Calculated properties

Compound, Symmetry, Functional, Result
Hf2Ni2InBi, I-42d, DFT (r2SCAN), Hf RMS displacement per axis at 0 K 0.030 Å; Ni RMS displacement per axis at 0 K 0.039 Å; In RMS displacement per axis at 0 K 0.034 Å; Bi RMS displacement per axis at 0 K 0.029 Å
hexagonal antiperovskite Ba3SbN, -, r2SCAN+rVV10, maximum phonon wavenumber 453 cm^-1; mean vibrational frequency 125 cm^-1; T_D derived from the average phonon frequency 240 K; largest gap in the vibrational density of states (VDOS) 43 cm^-1; phonon zero-point energy E_ZP 23.3 meV/atom; specific heat at constant volume at 298 K 0.217 J/g·K
CaAgF5, P-1, r2SCAN and HSE06, wavenumber ν̃ of the most intense IR line 515 cm^-1; intensity of the strongest IR band 327 km/mol; sum of infrared (IR) band intensities 2009 km/mol; wavenumber of the highest-lying longitudinal polar phonon 649 cm^-1
ThPtGa, P-62m, DFT (r2SCAN), "temperature coefficient of resistivity at 300 K 0.34 % per K; volume resistivity at 77 K 9.2 μΩ cm; ρ_wire (8 nm, 300 K, best of three axes) 50 μΩ cm; current-weighted average electron MFP ⟨ℓ⟩ at 300 K 8.5 nm; Drude lifetime τ_D at T = 300 K 14 fs; electron thermal conductivity k_e at 300 K (WF law) 17 W/mK"